Formula; System; Theory; Remark; Em (10 Å, from lowest-energy site) [eV]
an extra Cu atom in amorphous Al3O3N; charge +1, mean over cells; r2SCAN; "not checked against measurements; a learned potential made the glass"; 2.51
Ni interstitial in a-Al2O3; charge state 0, averaged over cells; HSE06 on r2SCAN geometries; "not checked against measurements; a learned potential made the glass; an electronic state is unsure"; 2.07
Al interstitial in a-Na2Si2O5; charge state 0, averaged over cells; r2SCAN+rVV10 on r2SCAN geometries; "not checked against measurements; a learned potential made the glass; charge or spin leaves the guest in some cells; a saddle is unconfirmed; a lower path may be missing"; 3.99
an extra Al atom in hydrogenated amorphous silicon carbonitride (SiCN:H) with 21% H; charge 0, mean over cells; HSE06 on r2SCAN geometries; "not checked against measurements; the glass is a bond-switching model; the guest binds to a flaw of the glass in some cells; charge or spin leaves the guest in some cells; a lower path may be missing"; 5.60
interstitial Ru atom in sp²-bonded a-BN; charge state +1, averaged over cells; r2SCAN+rVV10 on r2SCAN geometries; "not checked against measurements; the glass is a bond-switching model; an electronic state is unsure; a saddle is unconfirmed"; 2.04
densified glassy SiO2 with a single Zn interstitial; charge state 0, averaged over cells; PBEsol on r2SCAN geometries; "not checked against measurements; the glass is a bond-switching model"; 1.44
an extra Ag atom in amorphous SiO2; charge 0, mean over cells; r2SCAN; "not checked against measurements; a learned potential made the glass"; 0.72
one Mg interstitial in phosphorus-doped silica glass with one P per eight Si; charge state 0, averaged over cells; PBEsol on r2SCAN geometries; "not checked against measurements; the glass is a bond-switching model; a lower path may be missing"; 2.59
Li interstitial in a-Si4O5N2; charge state 0, averaged over cells; PBEsol on r2SCAN geometries; "not checked against measurements; a learned potential made the glass; charge or spin leaves the guest in some cells"; 1.21
an extra Ga atom in hydrogenated amorphous silicon carbide (SiC:H) with 42% H; charge 0, mean over cells; HSE06 on r2SCAN geometries; "not checked against measurements; the glass is a bond-switching model; charge or spin leaves the guest in some cells"; 2.15
interstitial ruthenium impurity in amorphous hydrogenated silicon-rich nitride (SiN:H, 13% H); charge state 0, averaged over cells; HSE06 on r2SCAN geometries; "not checked against measurements; the glass is a bond-switching model"; 4.24
Be interstitial in a-InGaZnO4; charge state +2, averaged over cells; r2SCAN+rVV10 on r2SCAN geometries; "not checked against measurements; a learned potential made the glass; a lower path may be missing"; 2.52
Rh interstitial in a-SiO2; charge state +1, averaged over cells; DD-PBE0 on r2SCAN geometries; "the same calculation in r2SCAN missed its lab check; a learned potential made the glass"; 0.60
interstitial Cu in a-SiCN:H with 39 at.% H; charge state +1, averaged over cells; HSE06 on r2SCAN geometries; "not checked against measurements; the glass is a bond-switching model"; 1.34
interstitial Sr in a-SiCN:H with 39 at.% H; charge state 0, averaged over cells; r2SCAN; "not checked against measurements; the glass is a bond-switching model; a lower path may be missing"; 2.63
K interstitial in a-TiO2; charge state +1, averaged over cells; r2SCAN; "not checked against measurements; a learned potential made the glass; a lower path may be missing"; 3.32